Simulation summary

crystal; symmetry; case; theory; density of electronic states g(E) within roughly 0.2 eV on either side of the Fermi level [states/eV per atom]; energy difference ΔE with respect to the unstrained lattice [meV atom⁻¹]; uniaxial stress (tension positive) [GPa]
radium strontium palladium oxide (RaSr2PdO5); Immm, #71; +0.8% axial strain in the [010] direction; DFT (PBEsol); 0.416; 0.429; 1.292
Nb2VNi intermetallic; Ama2, #40; +0.8% axial strain in the [010] direction; r2SCAN meta-GGA; 1.287; 0.652; 1.625